Computed values

Task: estimate the r²SCAN result for cubic Sn3PbTe4 (No. 221).
Answer: volume 33 Å^3/atom